Calculated properties

CoIrNi2Si8 (space group C2/m) / PET-OMat-S (machine-learned potential) / transverse speed of sound in a polycrystal 2.627 km/s / elastic Debye temperature 368.8 K
Ge (space group Ia-3), Si substituting for Ge, 1 in 32 / GFN1-xTB (tight binding) / density of states within about 0.4 eV of the Fermi level 0.213 states/eV per atom
TaP (space group I4_1md), (110) slab, 7.0 Å thick / PBEsol / surface energy 2.63 J/m2
MgZnCl4 (space group C2/m) / MACE-MPA-0+D3(BJ) (machine-learned potential) / bulk modulus 31 GPa
VMo2NbO8 (space group Pmmm), substitutional Bi impurity at the Mo site (site 1 of 2), 25% Bi doping / AM05 / density of states within about 0.4 eV of the Fermi level 0.593 states/eV per atom / spin polarisation near the Fermi level 24.69 % / largest spin moment on one atom 1.315 μB
WC-type NbN (space group P-6m2), (11-20) surface, 10.2 Å film / LDA / work function 4.31 eV [lab value: NbN (phase not stated): work function 3.92 eV]
Mg3CdO4 (space group Pm-3m) / PBE+D3 / volume 11.0 Å³/atom
chalcopyrite ZnGeAs2 (space group I-42d), (110) surface, 6.1 Å film / PBEsol / ionization potential 5.00 eV